TaTiSi4 [Amm2], germanium replacing silicon (GeSi) (site 4 of 4), doped with 8.33% germanium by LDA → electronic DOS in a window of about ±0.4 eV centered on the Fermi energy 0.437 states/eV per atom
ordered Ge0.5Si0.5O2 (100) surface [Cmmm], 6.1 Å slab by PBE → IP 8.15 eV
HfSSe [P3m1], two-dimensional crystal, 1L nanosheet by HSE06 (remark: doubtful) → E_vac − E_CBM 4.82 eV
SnGe4C [Cm] by PBEsol → E_f 0.44 eV atom⁻¹
rhombohedral AlLaO3 (11-20) surface [R-3c], 10.7 Å slab by PBE+D3 (remark: doubtful: it includes the strain energy of another functional's geometry) → surface energy per unit area 1.81 J m-2
Zn3Cu (0001) surface [P6_3/mmc], 6.4 Å slab by PET-OMAD-S (machine-learned potential) → surface energy per unit area 1.04 J m-2
CdPbSeS [I-4m2] by MACE-MPA-0 (machine-learned potential) → mean atomic volume 25.6 Å³ per atom
NiCu3 (111) surface [Pm-3m], 4.1 Å slab by PET-OMat-S (machine-learned potential) → surface energy per unit area 1.62 J m-2